[rev-vdW-DF2] reaction Ru(PhEt)(chd)* → Ru(chd)* + PhEt* on Ru(0001) precovered with 7.5 O per nm², 1.59 nm² cell, PhEt: ethylbenzene, chd: 1,3-cyclohexadiene (remark: this method missed its lab check on clean surfaces' barriers; any barrier to entering the layer is left out): ETS relative to the gas-phase reactant = 0.12 eV
[r2SCAN+rVV10//rev-vdW-DF2] H2O* → OH* + H* on Mo(110) precovered with 12.5 CO/nm², lateral cell area: 1.12 nm² (remark: the same calculation in rev-vdW-DF2 missed its lab check on clean surfaces' barriers; any barrier to entering the layer is left out): ETS relative to the gas-phase reactant = -0.24 eV